thermal AB-cycle ALD of NiSi (A = Ni(CO)4, B = SiH2I2) on Ni/Si-terminated NiSi(111), doses: 10 Pa for 2 s then 100 Pa for 10 s, with 5 s purges by a mean-field microkinetic model on r2SCAN+rVV10//rev-vdW-DF2 (worse than guessing on published processes) (remark: this model missed its lab check; growth from the precursor alone may be false; the model has no sink for the precursor's carbon, so any that stays limits growth; some by-products' volatility is assumed; unlimited, CVD-like growth from an endless supply of gas, with solid C favoured; the amount may depend on the film's assumed reach) => net Ni growth per cycle at 400 °C 48 atoms/nm², net Si growth per cycle at 400 °C 47 atoms/nm²
thermal ALD of Ni on an Ni(111) substrate with sequential NiCp2 and O3 exposures, NiCp2 first, doses: 10 Pa for 2 s then 100 Pa for 10 s, with 5 s purges by a mean-field microkinetic model on optB88-vdW//rev-vdW-DF2 (worse than guessing on published processes) (remark: this model missed its lab check; the growth of metal is probably false, as such processes give oxides; the model has no sink for the precursor's carbon, so any that stays limits growth; saturation is unsure, as dense layers rebuild the surface; no growth of Ni, with solid C favoured; that may be false, as this functional puts deposition too far uphill; a gap in growth may be false, as a full layer can jam in the model) => net Ni growth per cycle at 200 °C 0.00 atoms/nm²
thermal ALD of Ni2Si on Ni-terminated δ-Ni2Si(100) (axes b < a < c) from Ni(CO)4, then SiH2Cl2, doses: 10 Pa for 2 s then 100 Pa for 10 s, with 5 s purges by a mean-field microkinetic model on r2SCAN+rVV10//rev-vdW-DF2 (worse than guessing on published processes) (remark: this model missed its lab check; growth from the precursor alone may be false; the model has no sink for the precursor's carbon, so any that stays limits growth; some by-products' volatility is assumed; unlimited, CVD-like growth from an endless supply of gas, off the film's composition) => net Ni growth per cycle at 100 °C 680 atoms/nm², net Si growth per cycle at 100 °C 35 atoms/nm²
thermal ALD of NiSi2 on Si-terminated NiSi2(111) from Ni(EtCp)2, then SiH4, doses: 10 Pa for 2 s then 100 Pa for 10 s, with 5 s purges by a mean-field microkinetic model on rev-vdW-DF2 (worse than guessing on published processes) (remark: this model missed its lab check; growth from the precursor alone may be false; the model has no sink for the precursor's carbon, so any that stays limits growth; saturation is unsure, as dense layers rebuild the surface; unlimited, CVD-like growth from an endless supply of gas, off the film's composition) => net Ni growth per cycle at 200 °C 2.0 atoms/nm², net Si growth per cycle at 200 °C 0.12 atoms/nm², net Ni growth per cycle at 400 °C 750 atoms/nm², net Si growth per cycle at 400 °C 13 atoms/nm²